O at an interstitial site in amorphous Ga-Zn oxide (Ga:Zn = 5:1 at. ratio), at a site where it rests at charge 0 as a peroxide ion, with O bonded to Ga at 2.00 Å, Zn at 2.32 Å, and O bonded to Ga at 1.89 Å, Ga at 1.93 Å by DFT-r2SCAN (remark: a learned potential made the glass; not checked against measurements, and a related check on crystals missed; a single hole may be bound too weakly; one site in one model) => acceptor level (-1/0) below Ec 1.43 eV, acceptor level (-1/0) above Ev 0.70 eV, double acceptor level (-2/-1) above Ev 0.47 eV
sinoite (Si2ON2), Co at an interstitial site (Co_i) by DFT-HSE06 (remark: a lower state may be missing; less sure for a partly filled d or f shell; a charge may not be stable; the carriers may be the host's own; the host's gap may be too narrow; this method missed its lab check) => triple acceptor level (-3/-2) below Ec 0.10 eV
interstitial O in amorphous In-Ga-Zn-O with an In:Ga:Zn atomic ratio of 1:3:2, at a site where it rests at charge 0 as a peroxide ion, with O bonded to Ga at 1.92 Å, Zn at 2.12 Å, and O bonded to Ga at 1.89 Å, Zn at 2.00 Å by DFT-r2SCAN (remark: a learned potential made the glass; not checked against measurements, and a related check on crystals missed; a single hole may be bound too weakly; one site in one model; includes a lasting rearrangement of the glass) => double acceptor level (-2/-1) below Ec 1.25 eV, double acceptor level (-2/-1) above Ev 0.38 eV
B-Nb2O5 (C2/c), Ru at an interstitial site (Ru_i) by DFT-HSE06 (remark: a lower state may be missing; less sure for a partly filled d or f shell; the host's gap is unsure; this method missed its lab check) => double donor level (+1/+2) below Ec 0.32 eV
interstitial H in amorphous In-W-Zn-O with an In:W:Zn atomic ratio of 3:1:2, mean over samples by DFT-r2SCAN (remark: a learned potential made the glass; not checked against measurements; the RPA puts such levels lower in energy; single trapped electrons weren't searched, and may be lower in hybrids) => conduction band minimum minus the (+1/-1) transition level from the lowest formation energy over sites in each charge state (only the hydride included for -1) -0.51 eV, Ec − E(+1/-1), lowest-energy site for each charge state -0.13 eV
oxygen interstitial in melt-quenched amorphous InGaZnO4 (270 K/ps), at a site where it rests at charge 0 as a peroxide ion, with O bonded to Zn at 2.00 Å, In at 2.09 Å, and O bonded to In at 2.12 Å, Zn at 2.27 Å, Zn at 2.32 Å by DFT-r2SCAN (remark: a learned potential made the glass; not checked against measurements, and a related check on crystals missed; the RPA puts such levels lower in energy; one site in one model; includes a lasting rearrangement of the glass; the holes would rather be in the valence band) => transition level (-2/0) below Ec 1.13 eV
interstitial O in amorphous In-Ga oxide (In:Ga = 1:5), at a site where it rests at charge 0 as a peroxide ion, with O bonded to Ga at 1.97 Å, Ga at 2.01 Å, and O bonded to Ga at 1.92 Å, Ga at 2.02 Å by DFT-HSE06 (remark: a learned potential made the glass; not checked against measurements, and a related check on crystals missed; the RPA puts such levels lower in energy; one site in one model; includes a lasting rearrangement of the glass) => transition level (-2/0) below Ec 1.46 eV
interstitial O in amorphous In-Ga-Zn oxide (In:Ga:Zn = 1:1:2), at a site where it rests at charge 0 as a peroxide ion, with O bonded to Zn at 1.97 Å, In at 2.17 Å, and O bonded to Zn at 2.06 Å, Zn at 2.06 Å, Zn at 2.41 Å by HSE06 (relaxed in HSE06) (remark: a learned potential made the glass; not checked against measurements, and a related check on crystals missed; one site in one model) => acceptor level (-1/0) below Ec 0.33 eV, double acceptor level (-2/-1) below Ec 1.32 eV, transition level (-2/0) above Ev 1.77 eV, acceptor level (-1/0) above Ev 2.27 eV, double acceptor level (-2/-1) above Ev 1.28 eV